r2SCAN predicts that an In atom (bonded to 6 O; 3.97 Å from the defect) at interstitial H (charge -1; as H on metal; nearest metals Zn at 1.6 Å, Zn at 1.8 Å, Ga at 2.8 Å, Ga at 3.0 Å and In at 3.1 Å) in amorphous InGaZnO4 (cooled at 3 K/ps) (remark: not checked against measurements; a learned potential made the glass; usually not the lowest form at this charge; without the cell's charged background, about 0.2 eV higher per unit of positive charge; with the core hole its sign may differ) has an In 1s XPS binding energy shift (initial-state approximation) referenced to the mean of all In sites in the defect-free film of 0.03 eV and an In 1s binding energy shift in the initial-state approximation, relative to the same atom without the defect of -0.06 eV. r2SCAN+rVV10 gives a free-standing (100) film of 5 cation layers cut from antipolar orthorhombic (Pbca) HfO2 (indexed on a 10.0 × 5.2 × 5.0 Å cell, bare) (remark: not checked against measurements) an interlayer separation Δz between cation planes 1 and 2 (plane 1 on the higher-vacuum-level side) of 2.248 Å, an interlayer separation Δz between cation planes 2 and 3 (plane 1 on the higher-vacuum-level side) of 2.693 Å, an interlayer separation Δz between cation planes 3 and 4 (plane 1 on the higher-vacuum-level side) of 2.275 Å and an interlayer separation Δz between cation planes 4 and 5 (plane 1 on the higher-vacuum-level side) of 2.827 Å. r2SCAN gives an O vacancy near the interface of amorphous HfO2 on amorphous SiO2 (5.5 Å into the amorphous HfO2 from interface 1, total charge +2, reaction: H in the O vacancy + H on a nearby anion → the vacancy + H2) (remark: one path at one site in one model; not checked against measurements) a barrier for the forward reaction of 0.94 eV. r2SCAN+rVV10 predicts that the reaction [C6H5S]* + MoCl5 → Cl* + [C6H5S]MoCl4 at a full inhibitor layer of benzenethiol (bound by PhSH + OH* → C6H5S* + H2O; 2.7 per nm²), less one molecule per cell, on amorphous Al2O3 with 7.2 OH per nm² (1.11 nm² cell) (remark: an unconfirmed saddle; one patch of a glass that a learned potential made; the slab has a lower form) has a r‡(Mo–S) for the reacting atoms of 2.39 Å, a r‡(Cl–Al) for the reacting atoms of 2.73 Å, a r‡(Mo–Cl) for the reacting atoms of 2.54 Å and a r‡(S–Al) for the reacting atoms of 2.70 Å. optB88-vdW//r2SCAN+rVV10 predicts that the reaction BuNH2 → C4H10N* + H* (by N-H scission, opening one of the surface's Si-O bonds; BuNH2 = butylamine) on methylated a-SiO2 (SiOCH model) with 2.8 Si-CH3 and 1.4 OH per nm² (slab cell with a surface area of 1.45 nm²) (remark: not checked against measurements; one patch of a glass that a learned potential made; the slab may have a lower form) has a reaction energy to the adsorbed products, relative to the separated reactants of -0.68 eV. transition-state theory with Eckart tunneling on ωB97M-V//ωB97X-D3(BJ) predicts that the gas-phase reaction MoO2Br2 + Si(OCH3)(OSiH3)3 → MoO(OSi(OSiH3)3)(CH3O)Br2 (second reactant: a molecular model of a methoxy group; surface modeled: silica) (remark: not checked against measurements; part of the path wasn't followed, so the barrier may be higher) has a log10 of the fraction of collisions leading to reaction at 100 °C (high-pressure limit) of -14.4, a log10 of the fraction of collisions leading to reaction at 200 °C (high-pressure limit) of -13.1, a log10 of the fraction of collisions leading to reaction at 300 °C (high-pressure limit) of -12.2 and a log10 of the fraction of collisions leading to reaction at 400 °C (high-pressure limit) of -11.6. rev-vdW-DF2 gives the reaction CCHCHCHCO* + O* → CCHCCHCO* + OH* on the Co(0001) surface (remark: this method missed its lab check) an activation energy E_a (reference: reactants adsorbed separately) of 1.40 eV. transition-state theory on rev-vdW-DF2//r2SCAN+rVV10 predicts that the reaction Ru(PhEt)(Et-chd) → Ru(PhEt)* + Et-chd (Ru(PhEt)(Et-chd) = (1-ethyl-1,4-cyclohexadiene)(ethylbenzene)ruthenium) on a-TiO2 with an OH site density of 4.1 sites/nm² (1.46 nm² supercell, gas pressure 10 Pa) (remark: this method missed its lab check on sticking probabilities; a higher saddle may lie on the way; a lower path may exist; an upper limit; its electronic state is in doubt; may be too low, as electrons probably enter the slab's coarsely sampled conduction band; one patch of a glass that a learned potential made) has a log10 of the probability of reaction per gas-surface collision at 250 °C of -9.9. ωB97X-D3(BJ) gives the gas-phase reaction HN(CH3)2 + cyclo[NHSiH2NHSiH2] → CH3N(CH3)SiH2NHSiH2NH2 (second reactant: a molecular model of a silazane ring of two Si; surface modeled: silicon nitride) a product H-N distance for the bond that was broken of 4.19 Å, a Mayer bond order of the broken H-N bond in the product of 0.00, a product H-N bond length (bond formed by the reaction) of 1.01 Å, a H–N Mayer bond order in the product (new bond) of 0.95, a product Si-N bond length (bond formed by the reaction) of 1.71 Å and a Si–N Mayer bond order in the product (new bond) of 1.16. r2SCAN predicts that Au hopping between interstitial positions in AlN (aluminum nitride) (path: the lowest for long-range travel within one plane, charge +1) (remark: not checked against measurements) has a migration barrier E_m of 1.25 eV, a migration volume (positive if pressure raises the barrier) of 2.0 Å³, a slope of migration energy vs. tensile biaxial strain in the (001) plane of -75 meV/%, a (∂E_m/∂ε)_min over orientations, uniaxial stress along [100], tension positive of -32 meV/% and an upper limit over orientations of the slope of hopping barrier versus tensile strain, uniaxial loading along [100] of -15 meV/%. LAK ΔSCF on r2SCAN geometries predicts that an In atom (neighbours O at 2.13, 2.24, 2.24, 2.24 and 2.36 Å; H at 1.78 Å; nearest metal In at 3.16 Å; 1.78 Å from the defect) at an O vacancy holding two H (charge 0; as two H on metals; the missing O was bonded to 4 In; nearest metals In at 1.8 Å, In at 2.4 Å, In at 2.5 Å, In at 3.1 Å and In at 3.7 Å) in amorphous In2O3 (remark: not checked against measurements; a learned potential made the glass) has an In 3d XPS binding energy shift vs. the mean over In atoms in the defect-free film of -0.32 eV. r2SCAN + dilute-defect thermodynamics gives Y_{Si} in YSi (yttrium monosilicide) (space group Cmcm, #63) (remark: not checked against measurements; uses lower magnetic states in which it wasn't relaxed) an effective formation energy at 300 °C in the stoichiometric crystal of 4.74 eV, an Arrhenius formation energy at 300 °C in Si-rich material (0.2 at.% excess Si) of 7.48 eV and an Arrhenius formation energy at 300 °C in Y-rich material (0.2 at.% excess Y) of 0.59 eV. scalar-relativistic r2SCAN gives the Na + Zn system (two neutral atoms in free space) (lowest-energy electronic solution found) an E(next) − E(lowest) for the electron configurations found at R = 0.15 Å of 0.80 eV, an E(next) − E(lowest) for the electron configurations found at R = 0.5 Å of 0.49 eV, an E(next) − E(lowest) for the electron configurations found at R = 0.7 Å of 0.65 eV, an E(next) − E(lowest) for the electron configurations found at R = 0.8 Å of 0.31 eV, an E(next) − E(lowest) for the electron configurations found at R = 0.9 Å of 0.69 eV and an E(next) − E(lowest) for the electron configurations found at R = 1 Å of 0.50 eV. r2SCAN+rVV10 predicts that the reaction O-H* + ZnEt2 → O-ZnEt* + C2H6 (first ligand exchange) on hydroxylated wurtzite ZnO(0001) with 5.6 bridging OH/nm² (lateral cell area of 1.08 nm²) (remark: not checked against measurements; other bonds change too; the polar slab has an unscreened field) has a reaction energy from separated reactants to separated products of -1.47 eV and a desorption energy of the gaseous product of 0.44 eV. rev-vdW-DF2 gives N2H4 adsorbed on Mo(110) precovered with 2.3 (Cp) per nm² (1.75 nm² cell) (remark: this method missed its lab check on clean surfaces) a ΔE_ads (negative for stable adsorption) of -1.27 eV. LAK on r2SCAN geometries predicts that an O atom (bonded to 2 In, 1 Ga and 1 Zn; 3.04 Å from the defect) at an O vacancy holding two H (charge 0; as two H on metals; the missing O was bonded to 1 In and 3 Zn; nearest metals Zn at 1.9 Å, Zn at 2.1 Å, In at 2.1 Å, Zn at 2.8 Å and Zn at 3.3 Å) in amorphous In-Ga-Zn oxide (In:Ga:Zn = 3:1:1) (remark: such values missed their lab check; a learned potential made the glass) has a ¹⁷O C_Q of 2.14 MHz. rev-vdW-DF2 gives the band of the scissor of NH2 bonded to Hf and Si (the lower in wavenumber of 2 such; 2 modes per cell) at the reacting site after the step N-H* + Hf(OMe)4 → N-Hf(OMe)3* + MeOH on β-Si3N4(0001) with 6.0 NH2 and 6.0 NH per nm² (1.5 nm² cell) (remark: such values missed their lab check in r2SCAN+rVV10; the product may have lower forms) an intensity-weighted band center in the harmonic approximation of 1502 cm⁻¹. harmonic transition-state theory on optB88-vdW//rev-vdW-DF2 predicts that *RhCl(CO)2 → *Rh(CO)2 + *Cl on Rh(111) predosed with hydrogen to 11.9 atoms nm⁻² (lateral cell area: 1.01 nm²) (remark: the same calculation in rev-vdW-DF2 missed its lab check on clean surfaces' barriers; may be too fast, as any rise to the separated fragments isn't counted) has a lg(k_fwd/s⁻¹) at 200 °C of 9.7, a lg(k_fwd/s⁻¹) at 300 °C of 10.3, a lg(k_fwd/s⁻¹) at 400 °C of 10.8 and a log10 of the reactive sticking probability at 300 °C, assuming no blocking by the layer of 0.0. detailed balance with unit sticking on r2SCAN+rVV10//rev-vdW-DF2 gives the BHCl2/Ir(111) adsorption system (remark: the same calculation in rev-vdW-DF2 missed its lab check on binding energies; some starts fell apart, so it may be short-lived) a desorption rate constant at 200 °C, log10(k/s⁻¹) of 0.7, a desorption rate constant at 300 °C, log10(k/s⁻¹) of 3.5 and a desorption rate constant at 400 °C, log10(k/s⁻¹) of 5.5. r2SCAN+rVV10 with PBEsol's Born charges and ε∞ gives (Al, Ta) co-doped rutile TiO2 with 4 Al and 4 Ta on Ti sites in 8 formula units (lowest arrangement found, stress-free, space group P-421m, the ideal rutile cell's axes a ≤ b, single domain at 0 K and fixed strain) (remark: this method missed its lab check; undoped rutile TiO2 comes out much too soft) a large-signal permittivity along b over ±1 MV/cm of 29.9, an electric-field-induced polarisation in the b direction under 1 MV/cm of 2.56 μC cm⁻² and a dielectric energy density at an applied field of 1 MV/cm in the b direction of 1.28 J/cm³. r2SCAN predicts that an extra Cu atom in hydrogenated amorphous silicon carbide (SiC:H) with 42% H (charge -1, mean over cells' lowest sites) (remark: the glass is a bond-switching model) has a total spin magnetic moment of 0 Bohr magnetons. HISS + one-dimensional multiphonon theory with HSE06 coupling predicts that Be on C's site in 4H-SiC (space group P63mc) (on the quasi-cubic site of C, net spin 3 μB at charge +1 and 2 μB at charge 0) (remark: one charge is never the lowest (negative U); the same atoms are lower as another defect; the spin is unsure; from an extrapolated curve; other routes probably dominate; such values missed their lab check badly, and real capture can be far faster) has an electron-capture cross section of the +1 charge state at 300 K, direct multiphonon process of 1.7e-23 cm². HSE06 on r2SCAN+rVV10 geometries predicts that w-BN with a 180° domain wall on (10-10) (zigzag polarity inversion boundary (IDB*)) (remark: not checked against measurements) has a domain wall formation energy per unit area of 827.6 mJ/m². harmonic transition-state theory on r2SCAN+rVV10//rev-vdW-DF2 predicts that the reaction RuF5* + Zn* → RuF4* + ZnF* on Ru(0001) (remark: the same calculation in rev-vdW-DF2 missed its lab check on barriers; the saddle is only one stage's, and another may be higher; DFT didn't follow the whole path) has a log10(k_f/s⁻¹) at 200 °C, per site at unit coverages of 12.3, a log10(k_f/s⁻¹) at 300 °C, per site at unit coverages of 12.4, a log10(k_f/s⁻¹) at 400 °C, per site at unit coverages of 12.5 and a log₁₀(k_−1/s⁻¹), reverse step, per site with θ = 1 for each reacting adsorbate, T = 300 °C of 6.4. ωB97M-V//r2SCAN+rVV10 predicts that the ligand transfer F* + AlCl(CH3)2 → Cl* + AlF(CH3)2, which hands Cl to a top Zn atom (originally bonded to 5 F) on ZnF2(110) (1.65 nm² cell) (remark: r2SCAN+rVV10 missed its lab check on barriers; a higher saddle may lie on the way; a lower path may exist; the product has a lower form) has an overall activation energy with desorption included, taken as the largest climb from any state to a later one of 2.21 eV. rev-vdW-DF2 gives the surface dissociation step Al(CH3)ClF* + * → Al(CH3)Cl* + F* on Al/Rh-terminated RhAl(110) (remark: this method puts whole depositions too far uphill) an energy of reaction with all species adsorbed separately of 0.70 eV. harmonic transition-state theory on rev-vdW-DF2 predicts that the reaction cyclo[C(CH2)CCHCHCH]* → cyclo[C(CH)CCHCHCH]* + H* on Pt(111) (remark: this method missed its lab check on barriers) has a lg(k_fwd/s⁻¹) at 200 °C of 4.6, a lg(k_fwd/s⁻¹) at 300 °C of 6.2, a lg(k_fwd/s⁻¹) at 400 °C of 7.4 and a log₁₀(k_−1/s⁻¹), reverse step, per site with θ = 1 for each reacting adsorbate, T = 300 °C of 6.9. PBEsol (partly with r2SCAN force constants) + T-matrix and Boltzmann transport predicts that C on Si's site in diamond cubic Si (space group Fd-3m) (neutral) (remark: the same calculation in r2SCAN missed its lab check) has a κ_ph (T = 300 K, n_def = 1 × 10¹⁷ cm⁻³) of 131 W m-1 K-1, a lattice thermal conductivity at 300 K for a defect concentration of 1 × 10¹⁸ cm⁻³ of 131 W m-1 K-1, a κ_L at 300 K with 1 × 10¹⁹ defects/cm³ of 126 W m-1 K-1, a phononic thermal conductivity at 300 K with 1 × 10²⁰ defects per cubic centimeter of 99.5 W m-1 K-1 and a k_L (300 K, defect conc. 1e21 cm⁻³) of 57.0 W m-1 K-1. HISS predicts that O_i defect in amorphous In-Ga oxide, cation ratio In:Ga = 2:1 (E_F − E_CBM = 0, Δμ = 0 with respect to ½O2) (remark: a learned potential made the glass; not checked against measurements, and a related check on crystals missed) has a σ(E_f) over sites, q = 0 of 0.30 eV and a σ(E_f) over sites, q = -2 of 0.42 eV. transition-state theory on r2SCAN+rVV10 gives the reaction [C4H9O3P]H* + HfCl4 → [C4H9O3P]HfCl3* + HCl at a full inhibitor layer of butylphosphonic acid (bound by BuPO3H2 → PC4H10O3* + H*; 3.8 per nm²) on bare C54-TiSi2(001) (1.57 nm² cell, gas at 10 Pa) (remark: not checked against measurements; a chelated product may be lower; the slab has a lower form; with estimated vibrations) a log10 of the reverse rate constant in s⁻¹ at 250 °C of 12.1. r2SCAN+rVV10 predicts that a free-standing (-111) film of 8 cation layers cut from monoclinic (P21/c) ZrO2 (bare) (remark: not checked against measurements) has a cation interlayer distance d_1,2, counted from the surface and averaged over the two sides of the slab of 3.175 Å, a cation interlayer distance d_2,3, counted from the surface and averaged over the two sides of the slab of 3.164 Å, a cation interlayer distance d_3,4, counted from the surface and averaged over the two sides of the slab of 3.165 Å and a cation interlayer distance d_4,5, counted from the surface and averaged over the two sides of the slab of 3.164 Å. r2SCAN predicts that B-doped 4H-SiC (P6₃mc, 3.0×10²¹ cm⁻³, 6.25% of Si sites substituted) (neutral impurity under periodic boundary conditions, hexagonal-layer site surrounded by 4 C, site-symmetry group 3m, cell held at the undoped r2SCAN lattice, without spin-orbit coupling) (remark: the same calculation in HSE06 missed its lab check; another form is close in energy, and other methods may prefer it) has a calculated Δ(E_C − E_V) on doping for the host-like band edges of -0.079 eV.